{"compound": "tetragonal ordered Hg0.8Cd0.2Te0.2Se0.8", "space_group": "I-4m2", "method": "r2SCAN+rVV10", "states at the Fermi level per eV per atom of its element (Hg 5d)": 0.002, "states at the Fermi level per eV per atom of its element (Cd 4d)": 0.00, "states at the Fermi level per eV per atom of its element (Te 5s)": 0.00, "states at the Fermi level per eV per atom of its element (Te 5p)": 0.027, "states at the Fermi level per eV per atom of its element (Se 4p)": 0.006}
{"compound": "monoclinic Y3Pt4Si6", "space_group": "P2_1/m", "method": "DFT-r2SCAN", "states at the Fermi level per eV per atom of its element (Y 4d)": 0.51, "states at the Fermi level per eV per atom of its element (Pt 5d)": 0.16, "states at the Fermi level per eV per atom of its element (Si 3p)": 0.26}
{"compound": "rhombohedral Ca2Pd5Zn12", "space_group": "R-3m", "method": "DFT-r2SCAN", "states at the Fermi level per eV per atom of its element (Ca 3d)": 0.49, "states at the Fermi level per eV per atom of its element (Pd 4d)": 0.23, "states at the Fermi level per eV per atom of its element (Zn 3d)": 0.008}
{"compound": "monoclinic Rh2Pt2Cu", "space_group": "C2/m", "method": "DFT-r2SCAN", "states at the Fermi level per eV per atom of its element (Rh 4d)": 1.76, "states at the Fermi level per eV per atom of its element (Pt 5d)": 0.94, "states at the Fermi level per eV per atom of its element (Cu 3d)": 0.43}
{"compound": "rhombohedral B6C", "space_group": "R-3m", "method": "DFT-r2SCAN", "states at the Fermi level per eV per atom of its element (B 2p)": 0.083, "states at the Fermi level per eV per atom of its element (C 2p)": 0.066}
{"compound": "trigonal Hf10Ge7", "space_group": "P-31m", "method": "DFT-r2SCAN", "states at the Fermi level per eV per atom of its element (Hf 5d)": 0.63, "states at the Fermi level per eV per atom of its element (Ge 4s)": 0.006, "states at the Fermi level per eV per atom of its element (Ge 4p)": 0.094}
{"compound": "rhombohedral LaRh2IrGa4", "space_group": "R-3m", "method": "DFT-r2SCAN", "states at the Fermi level per eV per atom of its element (La 5d)": 0.48, "states at the Fermi level per eV per atom of its element (La 4f)": 0.071, "states at the Fermi level per eV per atom of its element (Rh 4d)": 0.31, "states at the Fermi level per eV per atom of its element (Ir 5d)": 0.28, "states at the Fermi level per eV per atom of its element (Ga 4s)": 0.012, "states at the Fermi level per eV per atom of its element (Ga 4p)": 0.19}
{"compound": "KAg2RuBr8", "space_group": "P-1", "method": "r2SCAN+rVV10", "states at the Fermi level per eV per atom of its element (Ag 4d)": 0.63, "states at the Fermi level per eV per atom of its element (Ru 4d)": 0.61, "states at the Fermi level per eV per atom of its element (Br 4p)": 0.47}
{"compound": "orthorhombic Sr2IrCuIn4", "space_group": "Amm2", "method": "DFT-r2SCAN", "states at the Fermi level per eV per atom of its element (Sr 4d)": 0.39, "states at the Fermi level per eV per atom of its element (Ir 5d)": 0.54, "states at the Fermi level per eV per atom of its element (Cu 3d)": 0.069, "states at the Fermi level per eV per atom of its element (In 5s)": 0.054, "states at the Fermi level per eV per atom of its element (In 5p)": 0.43}
{"compound": "monoclinic YMg11Zn", "space_group": "C2/m", "method": "DFT-r2SCAN", "states at the Fermi level per eV per atom of its element (Y 4d)": 1.16, "states at the Fermi level per eV per atom of its element (Zn 3d)": 0.004}
{"compound": "hexagonal CaPd2", "space_group": "P6_3/mmc", "method": "DFT-r2SCAN", "states at the Fermi level per eV per atom of its element (Ca 3d)": 0.12, "states at the Fermi level per eV per atom of its element (Pd 4d)": 0.25}
{"compound": "hexagonal ZnBi", "space_group": "P6_3/mmc", "method": "r2SCAN+rVV10", "states at the Fermi level per eV per atom of its element (Zn 3d)": 0.009, "states at the Fermi level per eV per atom of its element (Bi 6s)": 0.017, "states at the Fermi level per eV per atom of its element (Bi 6p)": 0.49}
{"compound": "antiperovskite Ho3AlC", "method": "DFT-r2SCAN", "states at the Fermi level per eV per atom of its element (Ho 5d)": 0.13, "states at the Fermi level per eV per atom of its element (Al 3p)": 0.080, "states at the Fermi level per eV per atom of its element (C 2p)": 0.025}
{"compound": "orthorhombic HfTi4In", "space_group": "Cmmm", "method": "DFT-r2SCAN", "states at the Fermi level per eV per atom of its element (Hf 5d)": 1.17, "states at the Fermi level per eV per atom of its element (Ti 3d)": 0.95, "states at the Fermi level per eV per atom of its element (In 5s)": 0.006, "states at the Fermi level per eV per atom of its element (In 5p)": 0.13}
{"compound": "tetragonal Mg3Ag4Zn4", "space_group": "I4/mmm", "method": "DFT-r2SCAN", "states at the Fermi level per eV per atom of its element (Ag 4d)": 0.027, "states at the Fermi level per eV per atom of its element (Zn 3d)": 0.004}
{"compound": "orthorhombic CuAl2", "space_group": "Pnma", "method": "DFT-r2SCAN", "states at the Fermi level per eV per atom of its element (Cu 3d)": 0.068, "states at the Fermi level per eV per atom of its element (Al 3p)": 0.23}
{"compound": "tetragonal CoRh5Ir4", "space_group": "P4/mmm", "method": "DFT-r2SCAN", "states at the Fermi level per eV per atom of its element (Co 3d)": 0.97, "states at the Fermi level per eV per atom of its element (Rh 4d)": 0.98, "states at the Fermi level per eV per atom of its element (Ir 5d)": 1.07}
{"compound": "InGa8Al2", "space_group": "C2/m", "method": "DFT-r2SCAN", "states at the Fermi level per eV per atom of its element (In 5s)": 0.078, "states at the Fermi level per eV per atom of its element (In 5p)": 0.21, "states at the Fermi level per eV per atom of its element (Ga 4s)": 0.091, "states at the Fermi level per eV per atom of its element (Ga 4p)": 0.25, "states at the Fermi level per eV per atom of its element (Al 3p)": 0.22}
{"compound": "Ba3Ni2Sb4", "space_group": "C2/m", "method": "r2SCAN+rVV10", "states at the Fermi level per eV per atom of its element (Ba 5d)": 0.31, "states at the Fermi level per eV per atom of its element (Ni 3d)": 0.71, "states at the Fermi level per eV per atom of its element (Sb 5s)": 0.019, "states at the Fermi level per eV per atom of its element (Sb 5p)": 0.46}
{"compound": "rhombohedral Hf3FeCo8", "space_group": "R3m", "method": "DFT-r2SCAN", "states at the Fermi level per eV per atom of its element (Hf 5d)": 0.46, "states at the Fermi level per eV per atom of its element (Fe 3d)": 0.47, "states at the Fermi level per eV per atom of its element (Co 3d)": 0.61}
{"compound": "tetragonal TiTaNi4", "space_group": "P4/mmm", "method": "DFT-r2SCAN", "states at the Fermi level per eV per atom of its element (Ti 3d)": 0.38, "states at the Fermi level per eV per atom of its element (Ta 5d)": 0.35, "states at the Fermi level per eV per atom of its element (Ni 3d)": 0.28}
{"compound": "tetragonal La2ScCu3Ge4", "space_group": "P-4m2", "method": "DFT-r2SCAN", "states at the Fermi level per eV per atom of its element (La 5d)": 0.12, "states at the Fermi level per eV per atom of its element (La 4f)": 0.027, "states at the Fermi level per eV per atom of its element (Sc 3d)": 0.19, "states at the Fermi level per eV per atom of its element (Cu 3d)": 0.071, "states at the Fermi level per eV per atom of its element (Ge 4s)": 0.021, "states at the Fermi level per eV per atom of its element (Ge 4p)": 0.14}
{"compound": "orthorhombic Sr2RhIrGe2", "space_group": "Ibam", "method": "r2SCAN+rVV10", "states at the Fermi level per eV per atom of its element (Sr 4d)": 0.58, "states at the Fermi level per eV per atom of its element (Rh 4d)": 0.32, "states at the Fermi level per eV per atom of its element (Ir 5d)": 0.32, "states at the Fermi level per eV per atom of its element (Ge 4s)": 0.054, "states at the Fermi level per eV per atom of its element (Ge 4p)": 0.25}
{"compound": "monoclinic RhSe4", "space_group": "P2_1/c", "method": "r2SCAN+rVV10", "states at the Fermi level per eV per atom of its element (Rh 4d)": 0.39, "states at the Fermi level per eV per atom of its element (Se 4p)": 0.50}
{"compound": "tetragonal SrY4Zn5", "space_group": "P4/mmm", "method": "DFT-r2SCAN", "states at the Fermi level per eV per atom of its element (Sr 4d)": 0.66, "states at the Fermi level per eV per atom of its element (Y 4d)": 1.34, "states at the Fermi level per eV per atom of its element (Zn 3d)": 0.018}
{"compound": "tetragonal Ca2MgNi4Ge3", "space_group": "P-4m2", "method": "DFT-r2SCAN", "states at the Fermi level per eV per atom of its element (Ca 3d)": 0.40, "states at the Fermi level per eV per atom of its element (Ni 3d)": 0.67, "states at the Fermi level per eV per atom of its element (Ge 4s)": 0.040, "states at the Fermi level per eV per atom of its element (Ge 4p)": 0.59}
{"compound": "Y2RhIrGa2", "space_group": "Pmc21", "method": "DFT-r2SCAN", "states at the Fermi level per eV per atom of its element (Y 4d)": 0.72, "states at the Fermi level per eV per atom of its element (Rh 4d)": 0.41, "states at the Fermi level per eV per atom of its element (Ir 5d)": 0.41, "states at the Fermi level per eV per atom of its element (Ga 4s)": 0.024, "states at the Fermi level per eV per atom of its element (Ga 4p)": 0.68}
{"compound": "Ce3NiSi3", "space_group": "Imm2", "method": "DFT-r2SCAN", "states at the Fermi level per eV per atom of its element (Ce 5d)": 0.58, "states at the Fermi level per eV per atom of its element (Ce 4f)": 1.55, "states at the Fermi level per eV per atom of its element (Ni 3d)": 0.30, "states at the Fermi level per eV per atom of its element (Si 3p)": 0.18}
{"compound": "orthorhombic Y6Ag5Zn", "space_group": "Cmmm", "method": "DFT-r2SCAN", "states at the Fermi level per eV per atom of its element (Y 4d)": 0.73, "states at the Fermi level per eV per atom of its element (Ag 4d)": 0.049, "states at the Fermi level per eV per atom of its element (Zn 3d)": 0.010}
{"compound": "orthorhombic Mo2CoNi", "space_group": "Pmmm", "method": "DFT-r2SCAN", "states at the Fermi level per eV per atom of its element (Mo 4d)": 0.63, "states at the Fermi level per eV per atom of its element (Co 3d)": 0.49, "states at the Fermi level per eV per atom of its element (Ni 3d)": 0.81}
{"compound": "trigonal Ba3Fe2TiO9", "space_group": "P-3m1", "method": "r2SCAN+U", "states at the Fermi level per eV per atom of its element (Ba 5d)": 0.009, "states at the Fermi level per eV per atom of its element (Fe 3d)": 0.061, "states at the Fermi level per eV per atom of its element (Ti 3d)": 0.018, "states at the Fermi level per eV per atom of its element (O 2p)": 0.26}
{"compound": "tetragonal Pt8In2Sb", "space_group": "P4/mmm", "method": "DFT-r2SCAN", "states at the Fermi level per eV per atom of its element (Pt 5d)": 0.54, "states at the Fermi level per eV per atom of its element (In 5s)": 0.11, "states at the Fermi level per eV per atom of its element (In 5p)": 0.092, "states at the Fermi level per eV per atom of its element (Sb 5s)": 0.014, "states at the Fermi level per eV per atom of its element (Sb 5p)": 0.21}